Simulation summary

CoSi2 [Fm-3m, No. 225], unsupported (100) film with a thickness of 0.71 nm, made, 5 atomic layers, Si-terminated on both sides, ordered N adlayer of 7.1 atoms/nm² on the top surface; r²SCAN (remark: this method missed its lab check on elements' work functions); mean work function φ (upper and lower surfaces) 4.85 eV
coherent epitaxial Pb film on W(100), θ = 1 ML; r2SCAN+rVV10 (remark: the slab's magnetism may be an artefact); work function (WF) 4.63 eV; shortest bond from the contact layer to a substrate W atom 3.13 Å; average Bader charge of the first-layer atoms -0.02 e; absolute Hirshfeld spin moment per atom of the top layer 0.00 μB
Mo3Si [Pm-3n, No. 223], unsupported (110) film with a thickness of 0.43 nm, made, 5-layer slab, Si-terminated on both sides; RPBE on rescaled r2SCAN geometries (remark: this method missed its lab check on elements' work functions); WF 4.45 eV
Me-amd-covered Ru(10-15), 1.35 nm² cell, Me-amd: N,N'-dimethylacetamidinate; rev-vdW-DF2 (remark: at best metastable in rev-vdW-DF2; a forced packing, past saturation); work function at a coverage of 5.9 per nm² 3.18 eV; mean net charge per adsorbate from Bader analysis, coverage 5.9 per nm² -0.41 e
PtAl [P2_13, No. 198], unsupported (100) film with a thickness of 2.19 nm, made, 18 atomic layers, both surfaces Al/Pt-terminated and cleaved 0.92 Å above the next Al/Pt layer; PBEsol on rescaled r2SCAN geometries (remark: this method missed its lab check on elements' work functions); WF 4.57 eV
Ta [Im-3m, No. 229], unsupported (110) film with a thickness of 0.47 nm, made, number of atomic layers N = 2; RPBE on rescaled r2SCAN geometries (remark: this method missed its lab check on elements' work functions); WF 4.45 eV
F/Mo(100) with 15.2 F atoms nm⁻² adsorbed on the originally clean surface, surface unit cell of 0.79 nm²; RPBE//r2SCAN+rVV10 (remark: r2SCAN+rVV10 missed its lab check on level shifts; r2SCAN+rVV10's magnetism here may be an artefact); work function (WF) 6.49 eV; Δφ vs. the unmodified surface 2.58 eV
atomic P adlayer on Mo/N-terminated β-Mo2N(001), 1.08 nm² surface supercell; rev-vdW-DF2; work function at a coverage of 0.9 per nm² 4.43 eV; mean net charge per adsorbate from Bader analysis, coverage 0.9 per nm² -0.74 e; work function at a coverage of 3.7 per nm² 4.96 eV; mean net charge per adsorbate from Bader analysis, coverage 3.7 per nm² -0.68 e; work function at a coverage of 5.6 per nm² 5.15 eV; mean net charge per adsorbate from Bader analysis, coverage 5.6 per nm² -0.65 e
adlayer of CHC on the Si termination of NiSi2(111), 1.15 nm² surface supercell; rev-vdW-DF2 (remark: the surface itself rearranges); work function at a coverage of 6.1 per nm² 4.13 eV; mean net charge per adsorbate from Bader analysis, coverage 6.1 per nm² -2.01 e; work function at a coverage of 7.8 per nm² 3.95 eV; mean net charge per adsorbate from Bader analysis, coverage 7.8 per nm² -2.07 e; work function at a coverage of 8.7 per nm² 3.82 eV; mean net charge per adsorbate from Bader analysis, coverage 8.7 per nm² -2.11 e
N(CH3)2 adlayer/MoSi2(10-11) (hexagonal phase, Si-terminated), 1.07 nm² surface supercell; rev-vdW-DF2 (remark: the surface itself rearranges; at best metastable in rev-vdW-DF2; may be far too high, as forms that rebuild the surface were set aside); work function at a coverage of 7.5 per nm² 3.01 eV; mean net charge per adsorbate from Bader analysis, coverage 7.5 per nm² -0.78 e
initially bare RuAl(110), after adsorbing 16.0 N per nm², 1.00 nm² cell; RPBE//r2SCAN+rVV10 (remark: a rebuilt layer, which a real surface needn't reach; r2SCAN+rVV10 missed its lab check on level shifts; r2SCAN+rVV10's magnetism here may be an artefact); work function (WF) 3.40 eV; Δφ vs. the unmodified surface -1.18 eV
Ir [Fm-3m, No. 225], unsupported (111) film with a thickness of 1.11 nm, made, 5 atomic layers thick, top surface covered by an ordered hydrogen overlayer at 7.8 atoms nm⁻²; r²SCAN (remark: this method missed its lab check on elements' work functions); mean work function φ (upper and lower surfaces) 5.55 eV
coherent epitaxial W film on Ir(100), θ = 1 ML; r2SCAN+rVV10; work function (WF) 5.19 eV; shortest bond from the contact layer to a substrate Ir atom 2.70 Å; average Bader charge of the first-layer atoms 0.44 e; absolute Hirshfeld spin moment per atom of the top layer 0.00 μB; surface-layer d-band centre with respect to the Fermi level -0.15 eV
adlayer of iPr-dad on Al/Co-terminated CoAl(110), 1.6 nm² cell, iPr-dad: 1,4-diisopropyl-1,4-diazabutadiene; rev-vdW-DF2 (remark: a forced packing, past saturation); work function at a coverage of 2.5 per nm² 3.09 eV; mean net charge per adsorbate from Bader analysis, coverage 2.5 per nm² -1.64 e
free-standing graphene with a six-atom hole (one ring) whose 6 rim atoms are replaced by N, in a periodic sheet of 66 atoms; r2SCAN+rVV10; work function 4.77 eV
adsorbed layer of P atoms on Rh(111), 1.01 nm² surface supercell; rev-vdW-DF2 (remark: the surface itself rearranges); work function at a coverage of 19.9 per nm² 4.89 eV; mean net charge per adsorbate from Bader analysis, coverage 19.9 per nm² 0.06 e
pseudomorphic Al on Re(0001), 3 monolayers; r2SCAN+rVV10; work function (WF) 3.91 eV; shortest bond from the contact layer to a substrate Re atom 2.69 Å; absolute Hirshfeld spin moment per atom of the top layer 0.00 μB
pseudomorphic W film on the bare ZrN(100) surface, 2 atomic layers; r2SCAN+rVV10; work function (WF) 4.24 eV; shortest bond from the contact layer to a substrate N atom 2.15 Å; average Bader charge of the first-layer atoms 0.05 e; absolute Hirshfeld spin moment per atom of the top layer 0.09 μB; surface-layer d-band centre with respect to the Fermi level 0.16 eV
coherent epitaxial Ta film on Au(100), θ = 1 ML; r2SCAN+rVV10; work function (WF) 4.97 eV; shortest bond from the contact layer to a substrate Au atom 2.84 Å; average Bader charge of the first-layer atoms 0.59 e; absolute Hirshfeld spin moment per atom of the top layer 0.00 μB; surface-layer d-band centre with respect to the Fermi level 0.65 eV
an adlayer of CH on Si-terminated TaSi2(10-12), 1.53 nm² cell; rev-vdW-DF2 (remark: the surface itself rearranges); work function at a coverage of 7.9 per nm² 4.08 eV; mean net charge per adsorbate from Bader analysis, coverage 7.9 per nm² -1.59 e; work function at a coverage of 9.8 per nm² 4.03 eV; mean net charge per adsorbate from Bader analysis, coverage 9.8 per nm² -1.66 e; work function at a coverage of 10.5 per nm² 4.08 eV; mean net charge per adsorbate from Bader analysis, coverage 10.5 per nm² -1.69 e
H/Ni(111) with 28.9 H atoms nm⁻² adsorbed on the originally clean surface, surface unit cell of 0.62 nm²; RPBE//r2SCAN+rVV10 (remark: its electronic state is in doubt; r2SCAN+rVV10 missed its lab check on level shifts); work function (WF) 4.85 eV; Δφ vs. the unmodified surface -0.07 eV
Nb [Im-3m], free-standing 0.75 nm diameter [111] nanowire, 7 atoms per repeat; PBEsol on rescaled r2SCAN geometries (remark: this method missed its lab check on elements' work functions); WF 3.79 eV
single Ni adatom on suspended graphene containing a divacancy with its 4 edge atoms alternately replaced by N and O, adsorption geometry, 70-atom sheet under periodic boundary conditions; r2SCAN+rVV10; adatom-side work function 3.79 eV
NiSi(111) (Ni/Si termination) with an N,N'-dimethylacetamidinate adlayer, 1.54 nm² cell, Me-amd: N,N'-dimethylacetamidinate; rev-vdW-DF2 (remark: a forced packing, past saturation); work function at a coverage of 4.5 per nm² 1.88 eV; mean net charge per adsorbate from Bader analysis, coverage 4.5 per nm² -0.84 e
NiAl [Pm-3m], free-standing 1.82 nm thick (110) film, 9 atomic layers, with 8.6 F atoms/nm² adsorbed in an ordered layer on the top face; r²SCAN (remark: this method missed its lab check on elements' work functions); mean work function φ (upper and lower surfaces) 4.99 eV
coherent epitaxial Os film on Pd(100), 3 atomic layers; r2SCAN+rVV10 (remark: the slab's magnetism may be an artefact); work function (WF) 5.40 eV; shortest bond from the contact layer to a substrate Pd atom 2.71 Å; average Bader charge of the first-layer atoms 0.07 e; absolute Hirshfeld spin moment per atom of the top layer 0.22 μB; surface-layer d-band centre with respect to the Fermi level -1.49 eV
isolated Fe atom on suspended graphene with a 555-777 reconstructed double vacancy, adsorption geometry, 70-atom sheet under periodic boundary conditions; r2SCAN+rVV10; adatom-side work function 4.08 eV
adsorbed layer of Cl atoms on Al/Ir-terminated IrAl(110), 1.02 nm² surface supercell; rev-vdW-DF2 (remark: the surface itself rearranges); work function at a coverage of 9.8 per nm² 5.91 eV; mean net charge per adsorbate from Bader analysis, coverage 9.8 per nm² -0.63 e
Al [Fm-3m], free-standing 2.11 nm diameter [100] nanowire, 88 atoms per repeat; RPBE on rescaled r2SCAN geometries (remark: this method missed its lab check on elements' work functions); WF 4.15 eV
Cu [Fm-3m, No. 225], isolated [110] nanowire with a diameter of 1.99 nm, made, 69 atoms per period; r²SCAN (remark: this method missed its lab check on elements' work functions); WF 4.59 eV
NbAs [I41md], free-standing 1.18 nm thick (001) film, 8 atomic layers, unlike faces with the top one Nb-terminated; PBEsol on rescaled r2SCAN geometries (remark: this method missed its lab check on elements' work functions); mean work function φ (upper and lower surfaces) 4.47 eV
single V atom on freestanding graphene with a V3 defect, adsorption geometry, 69-atom sheet under periodic boundary conditions; r2SCAN+rVV10; adatom-side work function 4.36 eV